Task: estimate the LC-ωPBE-D3(BJ)/SMD//B3LYP-D4 with no outer waters result for the aqueous conversion of [TiO(C2H5NO2)(H2O)4]²⁺ (distorted octahedral, singlet, ligand bound by 1 carboxyl O, protonated at amine N) to [Ti(C2H6NO2)(OH)3(H2O)2]²⁺ (octahedral, singlet, ligand bound by 1 carboxyl O, protonated at amine N and carboxyl O) (balanced by liquid water; ligand, in any protonation state: glycinate) (remark: not checked against measurements).
Answer: Gibbs energy change under standard-state conditions at 25 °C 5.4 kJ/mol

Task: estimate the r²SCAN-D4/SMD//B3LYP-D4 with no outer waters result for the aqueous conversion of [TiO(C2H3O2)(H2O)4]⁺ (distorted pentagonal bipyramidal, singlet, ligand bound by 2 carboxyl O) to [TiO(C2H4O2)(OH)(H2O)3]⁺ (octahedral, singlet, ligand bound by 1 carboxyl O, protonated at carboxyl O) (balanced by liquid water; ligand, in any protonation state: acetate) (remark: not checked against measurements).
Answer: Gibbs energy change under standard-state conditions at 25 °C 4.4 kJ/mol

Q: What does ωB97M-V/SMD//B3LYP-D4 with 12 explicit outer waters and a learned potential's vibrations give for the aqueous conversion of [Hf(OH)(H2O)7]³⁺ (square antiprismatic, singlet) to [Hf(OH)(H2O)6]³⁺ (pentagonal bipyramidal, singlet) (balanced by liquid water) (remark: not checked against measurements; unsure by about 10 kJ/mol)?
A: The Gibbs energy change under standard-state conditions at 25 °C is 15.0 kJ/mol.

Q: What does ωB97M-V/SMD//B3LYP-D4 with 12 explicit outer waters and a learned potential's vibrations give for the aqueous conversion of [Ag(NH3)(H2O)]⁺ (linear, singlet) to [Ag(NH3)(H2O)2]⁺ (T-shaped, singlet) (balanced by liquid water) (remark: not checked against measurements; unsure by about 10 kJ/mol)?
A: The Gibbs energy change under standard-state conditions at 25 °C is 5.0 kJ/mol.